DFT results

An H atom (neighbours Ga at 1.70 Å (which has 4 O), Zn at 1.77 Å (3 O); nearest O at 2.57 and 2.57 Å) at interstitial H (charge -1; as H on metal; nearest metals Ga at 1.7 Å, Zn at 1.8 Å, Ga at 2.7 Å, Ga at 3.1 Å and In at 3.2 Å) in amorphous oxide with a metal composition of In:Ga:Zn = 2:3:1 was studied in HSE06 on r2SCAN geometries (remark: such values missed their lab check, which had only other elements; a learned potential made the glass; usually not the lowest form at this charge), where its quadrupole coupling C_Q of ²H equals 0.067 MHz and its field-gradient asymmetry η equals 0.15.
Within LAK on r2SCAN geometries, an H atom (neighbours Zn at 1.57 Å (which has 3 O), In at 1.91 Å (6 O), Zn at 2.12 Å (4 O); nearest O at 2.28 and 2.47 Å) at interstitial H (charge -1; as H on metal; nearest metals Zn at 1.6 Å, In at 1.9 Å, Zn at 2.1 Å, Zn at 2.6 Å and Zn at 3.2 Å) in amorphous In-Zn mixed oxide with a molar In-to-Zn ratio of 1:2 (remark: such values missed their lab check, which had only other elements; a learned potential made the glass; usually not the lowest form at this charge) is found to have a quadrupole coupling C_Q of ²H of 0.087 MHz and a field-gradient asymmetry η of 0.19.
Within HSE06 on r2SCAN geometries, an H atom (of a hydroxyl; nearest O at 0.983 and 1.97 Å; its O has In at 2.25 Å (which has 6 O), In at 2.29 Å (6 O), In at 2.30 Å (6 O)) at interstitial H (charge +1; as a hydroxyl; nearest metals Zn at 2.4 Å, In at 2.5 Å, In at 2.6 Å, In at 2.7 Å and Zn at 2.8 Å) in amorphous In-Zn oxide (In:Zn = 2:1) (remark: such values missed their lab check, which had only other elements; a learned potential made the glass) is found to have a quadrupole coupling C_Q of ²H of 0.244 MHz and a field-gradient asymmetry η of 0.08.
An H atom (of a hydroxyl; nearest O at 0.972 and 2.20 Å; its O has Ga at 1.94 Å (which has 5 O), In at 2.29 Å (6 O), In at 2.62 Å (6 O)) at interstitial H (charge +1; as a hydroxyl; nearest metals Ga at 2.5 Å, In at 2.7 Å, Ga at 2.9 Å, In at 3.1 Å and Zn at 3.1 Å) in a-InGaZnO4 cooled at a rate of 3 × 10¹² K/s was studied in LAK on r2SCAN geometries (remark: such values missed their lab check, which had only other elements; a learned potential made the glass), where its quadrupole coupling C_Q of ²H equals 0.282 MHz and its field-gradient asymmetry η equals 0.07.
Within HSE06 on r2SCAN geometries, an H atom (neighbours Zn at 1.71 Å (which has 3 O), Zn at 1.79 Å (4 O), In at 2.32 Å (5 O); nearest O at 2.61 and 2.64 Å) at an O vacancy holding one H (charge +1; as H on metal; the missing O was bonded to 1 In, 1 Ga and 2 Zn; nearest metals Zn at 1.9 Å, Zn at 1.9 Å, In at 2.2 Å, Ga at 2.5 Å and Ga at 3.6 Å) in amorphous oxide with a metal composition of In:Ga:Zn = 1:4:1 (remark: such values missed their lab check, which had only other elements; a learned potential made the glass) is found to have a quadrupole coupling C_Q of ²H of -0.040 MHz and a field-gradient asymmetry η of 0.38.
Within LAK on r2SCAN geometries, an H atom (of a hydroxyl; nearest O at 0.980 and 1.84 Å; its O has Zn at 2.03 Å (which has 4 O), In at 2.22 Å (6 O), In at 2.41 Å (5 O)) at interstitial H (charge +1; as a hydroxyl; nearest metals In at 2.4 Å, Zn at 2.4 Å, In at 2.7 Å, Zn at 2.7 Å and In at 2.7 Å) in amorphous In-Zn mixed oxide with a molar In-to-Zn ratio of 1:1 (remark: such values missed their lab check, which had only other elements; a learned potential made the glass) is found to have a quadrupole coupling C_Q of ²H of 0.251 MHz and a field-gradient asymmetry η of 0.04.
An H atom (neighbours Zn at 1.58 Å (which has 3 O), Zn at 1.89 Å (4 O); nearest O at 2.61 and 2.74 Å) at an O vacancy with one H 2.2 Å away (charge -1; as H on metal; the missing O was bonded to 1 Ga and 3 Zn; the metals nearest to the vacant site are Zn at 1.5 Å, Zn at 1.9 Å, Zn at 2.1 Å, Ga at 2.3 Å and Ga at 3.4 Å) in amorphous Ga-Zn oxide (Ga:Zn = 1:1) was studied in HSE06 on r2SCAN geometries (remark: such values missed their lab check, which had only other elements; a learned potential made the glass; the structure isn't a minimum in HSE06; metals trap two of the electrons), where its quadrupole coupling C_Q of ²H equals 0.063 MHz and its field-gradient asymmetry η equals 0.34.
An H atom (neighbours Ga at 1.56 Å (which has 3 O), In at 2.24 Å (5 O); nearest O at 2.69 and 2.85 Å) at an O vacancy holding one H (charge -1; as H on metal; the missing O was bonded to 2 In and 1 Ga; nearest metals Ga at 1.9 Å, In at 2.3 Å, In at 2.5 Å, In at 3.6 Å and Ga at 3.7 Å) in amorphous In-Ga mixed oxide with a molar In-to-Ga ratio of 1:1 was studied in LAK on r2SCAN geometries (remark: such values missed their lab check, which had only other elements; a learned potential made the glass; it may ionize in a larger cell; metals trap two of the electrons, and in HSE06 such forms are almost never as stable as charge +1), where its quadrupole coupling C_Q of ²H equals 0.085 MHz and its field-gradient asymmetry η equals 0.10.
Within HSE06 on r2SCAN geometries, an H atom (neighbours Ga at 1.54 Å (which has 3 O), In at 2.33 Å (5 O); nearest O at 2.43 and 2.69 Å) at an O vacancy holding two H (charge 0; as two H on metals; the missing O was bonded to 1 In and 2 Ga; nearest metals Ga at 2.0 Å, In at 2.0 Å, Ga at 2.4 Å, Ga at 3.0 Å and Ga at 3.2 Å) in amorphous In-Ga mixed oxide with a molar In-to-Ga ratio of 1:5 (remark: such values missed their lab check, which had only other elements; a learned potential made the glass) is found to have a quadrupole coupling C_Q of ²H of 0.088 MHz and a field-gradient asymmetry η of 0.18.
Within HSE06 on r2SCAN geometries, an H atom (neighbours In at 1.97 Å (which has 5 O), In at 2.04 Å (5 O); nearest O at 2.52 and 2.69 Å) at an O vacancy holding one H (charge +1; as H on metal; the missing O was bonded to 4 In; nearest metals In at 2.1 Å, In at 2.2 Å, In at 2.4 Å, In at 2.7 Å and Zn at 3.0 Å) in amorphous oxide with a metal composition of In:Ga:Zn = 2:1:3 (remark: such values missed their lab check, which had only other elements; a learned potential made the glass) is found to have a quadrupole coupling C_Q of ²H of 0.038 MHz and a field-gradient asymmetry η of 0.36.
An H atom (neighbours In at 1.82 Å (which has 4 O), Zn at 1.93 Å (3 O), Zn at 2.22 Å (4 O); nearest O at 2.58 and 2.73 Å) at an O vacancy holding two H (charge 0; as two H on metals; the missing O was bonded to 1 In and 3 Zn; nearest metals In at 2.0 Å, Zn at 2.1 Å, Zn at 2.1 Å, Zn at 2.3 Å and In at 3.3 Å) in amorphous In-Zn mixed oxide with a molar In-to-Zn ratio of 1:3 was studied in r²SCAN (remark: such values missed their lab check, which had only other elements; a learned potential made the glass), where its quadrupole coupling C_Q of ²H equals 0.046 MHz and its field-gradient asymmetry η equals 0.52.
Within r²SCAN, an H atom (of a hydroxyl; nearest O at 0.972 and 2.10 Å; its O has Ga at 1.96 Å (which has 5 O), Ga at 2.22 Å (5 O), In at 2.29 Å (4 O)) at interstitial H (charge -1; as a hydroxyl; nearest metals Ga at 2.5 Å, Ga at 2.5 Å, Ga at 2.8 Å, In at 2.8 Å and In at 3.0 Å) in amorphous oxide with a metal composition of In:Ga:Zn = 1:2:1 (remark: such values missed their lab check, which had only other elements; a learned potential made the glass; it may ionize in a larger cell; metals trap two of the electrons, and in HSE06 such forms are almost never as stable as charge +1; includes a lasting rearrangement of the glass) is found to have a quadrupole coupling C_Q of ²H of 0.276 MHz and a field-gradient asymmetry η of 0.00.
An H atom (of a hydroxyl; nearest O at 1.007 and 1.60 Å; its O has Ga at 1.97 Å (which has 5 O), In at 2.22 Å (6 O), In at 2.36 Å (6 O)) at interstitial H (charge -1; as a hydroxyl; nearest metals Ga at 2.4 Å, In at 2.7 Å, Ga at 2.8 Å, Ga at 3.0 Å and Ga at 3.0 Å) in amorphous oxide with a metal composition of In:Ga:Zn = 3:2:1 was studied in HSE06 on r2SCAN geometries (remark: such values missed their lab check, which had only other elements; a learned potential made the glass; metals trap two of the electrons, and in HSE06 such forms are almost never as stable as charge +1), where its quadrupole coupling C_Q of ²H equals 0.176 MHz and its field-gradient asymmetry η equals 0.10.
Within r²SCAN, an H atom (of a hydroxyl; nearest O at 0.992 and 1.71 Å; its O has Ga at 1.94 Å (which has 5 O), In at 2.31 Å (4 O), In at 2.52 Å (6 O)) at interstitial H (charge -1; as a hydroxyl; nearest metals Ga at 2.5 Å, In at 2.7 Å, In at 2.9 Å, In at 2.9 Å and In at 2.9 Å) in amorphous oxide with a metal composition of In:Ga:Zn = 10:1:1 (remark: such values missed their lab check, which had only other elements; a learned potential made the glass; metals trap two of the electrons, and in HSE06 such forms are almost never as stable as charge +1) is found to have a quadrupole coupling C_Q of ²H of 0.211 MHz and a field-gradient asymmetry η of 0.06.
An H atom (neighbours Ga at 1.56 Å (which has 3 O), Zn at 2.17 Å (4 O); nearest O at 2.45 and 2.63 Å) at an O vacancy holding one H (charge +1; as H on metal; the missing O was bonded to 2 Ga and 1 Zn; nearest metals Ga at 1.7 Å, Zn at 2.0 Å, Ga at 2.5 Å, Ga at 2.8 Å and Ga at 3.2 Å) in amorphous Ga-Zn oxide (Ga:Zn = 5:1) was studied in HSE06 on r2SCAN geometries (remark: such values missed their lab check, which had only other elements; a learned potential made the glass), where its quadrupole coupling C_Q of ²H equals 0.079 MHz and its field-gradient asymmetry η equals 0.19.
Within LAK on r2SCAN geometries, an H atom (of a hydroxyl; nearest O at 0.991 and 1.85 Å; its O has In at 2.12 Å (which has 5 O), In at 2.14 Å (5 O), In at 2.63 Å (6 O)) at interstitial H (charge +1; as a hydroxyl; nearest metals Ga at 2.6 Å, In at 2.7 Å, In at 2.8 Å, In at 2.9 Å and Zn at 3.3 Å) in amorphous In-Ga-Zn oxide (In:Ga:Zn = 5:1:6) (remark: such values missed their lab check, which had only other elements; a learned potential made the glass) is found to have a quadrupole coupling C_Q of ²H of 0.219 MHz and a field-gradient asymmetry η of 0.04.
Within HSE06 on r2SCAN geometries, an H atom (neighbours Ga at 1.54 Å (which has 3 O); nearest O at 2.45 and 2.63 Å) at an O vacancy holding one H (charge -1; as H on metal; the missing O was bonded to 3 Ga; nearest metals Ga at 1.7 Å, Ga at 1.9 Å, Ga at 2.1 Å, Ga at 3.1 Å and Ga at 3.3 Å) in amorphous Ga2O3 (remark: such values missed their lab check, which had only other elements; a learned potential made the glass; metals trap two of the electrons; includes a lasting rearrangement of the glass) is found to have a quadrupole coupling C_Q of ²H of 0.082 MHz and a field-gradient asymmetry η of 0.10.
An H atom (neighbours Ga at 1.74 Å (which has 4 O), In at 1.95 Å (5 O), In at 2.45 Å (5 O); nearest O at 2.33 and 2.41 Å) at interstitial H (charge -1; as H on metal; nearest metals Ga at 1.7 Å, In at 1.9 Å, In at 2.4 Å, Ga at 2.9 Å and Ga at 3.4 Å) in amorphous In-Ga oxide (In:Ga = 1:2) was studied in LAK on r2SCAN geometries (remark: such values missed their lab check, which had only other elements; a learned potential made the glass; usually not the lowest form at this charge), where its quadrupole coupling C_Q of ²H equals -0.041 MHz and its field-gradient asymmetry η equals 0.55.
An H atom (neighbours Ga at 1.71 Å (which has 4 O), In at 1.97 Å (5 O); nearest O at 2.44 and 2.53 Å) at an O vacancy holding one H (charge +1; as H on metal; the missing O was bonded to 3 In and 1 Ga; nearest metals Ga at 1.9 Å, In at 2.2 Å, In at 2.3 Å, In at 2.7 Å and Zn at 3.0 Å) in amorphous In-Ga-Zn oxide (In:Ga:Zn = 3:1:2) was studied in r²SCAN (remark: such values missed their lab check, which had only other elements; a learned potential made the glass; the sign means little, as η is near 1), where its quadrupole coupling C_Q of ²H equals -0.038 MHz and its field-gradient asymmetry η equals 0.97.
Within r²SCAN, an H atom (of a hydroxyl; nearest O at 0.997 and 1.72 Å; its O has Zn at 2.02 Å (which has 4 O), Zn at 2.03 Å (4 O), Zn at 2.08 Å (4 O)) at interstitial H (charge +1; as a hydroxyl; nearest metals Zn at 2.3 Å, Zn at 2.4 Å, Zn at 2.6 Å, In at 2.8 Å and Zn at 3.0 Å) in amorphous oxide with a metal composition of In:Ga:Zn = 5:1:3 (remark: such values missed their lab check, which had only other elements; a learned potential made the glass) is found to have a quadrupole coupling C_Q of ²H of 0.202 MHz and a field-gradient asymmetry η of 0.03.
An H atom (neighbours Ga at 1.59 Å (which has 4 O), Zn at 2.00 Å (2 O); nearest O at 2.38 and 2.50 Å) at an O vacancy holding one H (charge -1; as H on metal; the missing O was bonded to 1 In, 1 Ga and 1 Zn; nearest metals Zn at 1.5 Å, Ga at 1.8 Å, In at 2.0 Å, Ga at 2.7 Å and Zn at 3.5 Å) in amorphous oxide with a metal composition of In:Ga:Zn = 2:1:1 was studied in LAK on r2SCAN geometries (remark: such values missed their lab check, which had only other elements; a learned potential made the glass; the structure isn't a minimum in HSE06; it may ionize in a larger cell; metals trap two of the electrons, and in HSE06 such forms are almost never as stable as charge +1), where its quadrupole coupling C_Q of ²H equals 0.081 MHz and its field-gradient asymmetry η equals 0.02.
Within LAK on r2SCAN geometries, an H atom (of a hydroxyl; nearest O at 1.022 and 1.55 Å; its O has Zn at 1.93 Å (which has 4 O), Zn at 1.93 Å (4 O)) at interstitial H (charge -1; as a hydroxyl; nearest metals Zn at 2.4 Å, Zn at 2.6 Å, Zn at 2.7 Å, Zn at 2.9 Å and Zn at 3.0 Å) in amorphous In-Zn oxide (In:Zn = 1:5) (remark: such values missed their lab check, which had only other elements; a learned potential made the glass; it may ionize in a larger cell; metals trap two of the electrons, and in HSE06 such forms are almost never as stable as charge +1) is found to have a quadrupole coupling C_Q of ²H of 0.143 MHz and a field-gradient asymmetry η of 0.06.